| Crystal | Symmetry | System | lab value | Method | Remark | Result |
|---|---|---|---|---|---|---|
| L12 VRh3 | - | - | - | r²SCAN+rVV10 | - | electronic density of states near the Fermi level (within about 0.4 eV) 0.677 states/eV per atom |
| Hf2RuRh | P4/mmm | 1 + 1 superlattice | - | PBEsol | - | mean atomic volume 16.8 Å^3/atom |
| Nb5V5Pd2 | Pmmm | 1 + 1 superlattice | - | AM05 | - | heat of formation 0.00 eV atom⁻¹ |
| HfFeZn4 | F-43m | - | - | AM05 | - | average electron effective mass 3.59 m0 |
| orthorhombic Sc3TiNiPt | Pmma | 2 + 2 superlattice | - | HSE06 | - | mean atomic volume 18.0 Å^3/atom |
| BaCaAu6Ga2 | P4mm | 1 + 1 superlattice | - | PBEsol | - | electronic density of states near the Fermi level (within about 0.4 eV) 0.415 states/eV per atom |
| RbTlF2 | Pmmn | 2 + 2 superlattice | - | rev-vdW-DF2 | - | heat of formation -2.23 eV atom⁻¹ |
| orthorhombic HfZrCdC | Amm2 | 1 + 1 superlattice | - | PBEsol | - | mean atomic volume 16.9 Å^3/atom |
| monoclinic Cd2C3 | C2/m | - | - | r2SCAN | - | mean atomic volume 15.1 Å^3/atom |
| tetragonal CaYSe2 | P4/mmm | - | - | r2SCAN | - | length of lattice vector a 4.117 angstrom; unit cell dimension c 5.817 angstrom; density ρ 4.832 g/cc; mean NN distance 2.908 angstrom; mean separation ⟨d⟩ between selenium and its 6 closest neighbors 2.910 angstrom |
| 3R-MoSe2 | R3m | - | - | PBEsol+DMFT | - | largest lasting magnetic moment of any d shell in the paramagnetic regime 0.021 Bohr magnetons; largest instantaneous d-shell moment m_inst 1.756 Bohr magnetons |
| tetragonal Sc8FeRuCo2 | P422 | 1 + 1 superlattice | - | rVV10 | - | electronic density of states near the Fermi level (within about 0.4 eV) 1.095 states/eV per atom |
| D0a TiCu3 | - | - | - | AM05 | doubtful: it includes the strain energy of another functional's geometry | heat of formation -0.09 eV atom⁻¹ |
| tetragonal TaZrInAl | P4mm | - | - | PET-OMAD-S (machine-learned potential) | - | mean atomic volume 18.7 Å^3/atom |
| orthorhombic Au2Al | Pnma | - | Au2Al (phase not stated): band gap 0 eV (metallic, no gap) | HSE06 | - | calculated energy band gap 0.00 eV |
| trigonal ordered Al0.5Ga0.5N | P3m1 | 1 + 1 superlattice | - | LDA | - | mh* (harmonic average over directions) 0.708 m0 |
| PdAu | R-3m | 4 + 4 superlattice | - | PBEsol | - | mean atomic volume 16.1 Å^3/atom |
| orthorhombic LuIrAl2 | Cmcm | - | - | MACE-MPA-0 (machine-learned potential) | - | bulk modulus K 110 GPa |
| orthorhombic LuGe | Cmcm | - | - | r²SCAN+SOC | - | mean atomic volume 20.9 Å^3/atom |
| trigonal ordered Mo0.5W0.5O3 | P3 | 2 + 2 superlattice | - | HSE06 | - | density ρ 6.406 g/cc; mean NN distance 1.769 angstrom; length of lattice vector a 4.940 angstrom; unit cell dimension c 9.219 angstrom; mean separation ⟨d⟩ between molybdenum and its 3 closest neighbors 1.759 angstrom |
| orthorhombic ordered Ba0.5Sr0.5CaAg | Amm2 | 1 + 1 superlattice | - | MACE-MPA-0 (machine-learned potential) | - | mean atomic volume 36.4 Å^3/atom |
| tetragonal ScZr3P2 | I4mm | - | - | PET-OMAD-S (machine-learned potential) | - | Voigt–Reuss–Hill shear modulus 63.83 GPa; VRH-averaged elastic modulus E 163.6 GPa; elastic modulus C11 174.0 GPa; elastic modulus C12 119.3 GPa; elastic modulus C13 69.15 GPa; elastic modulus C33 262.2 GPa |
| Ga2In2PAs3 | Pmm2 | - | - | TASK | - | average electron effective mass 0.07 m0 |
| orthorhombic V2RuPt | Pmmm | 3 + 3 superlattice | - | SCAN+rVV10 | doubtful: it includes the strain energy of another functional's geometry | heat of formation -0.49 eV atom⁻¹ |